DFT results

InGaZnO4 (amorphous), O atom (bonded to 2 In and 1 Ga; to 2 In and 2 Ga without the defect; 3.56 Å from the defect) at an O vacancy (charge +2; the missing O was bonded to 1 In, 2 Ga and 1 Zn; nearest metals In at 2.3 Å, Zn at 2.3 Å, Ga at 2.4 Å, Ga at 2.7 Å and Ga at 2.9 Å) by LAK on r2SCAN geometries (remark: such values missed their lab check; a learned potential made the glass; includes a lasting rearrangement of the glass) -> quadrupole coupling C_Q of ¹⁷O 3.72 MHz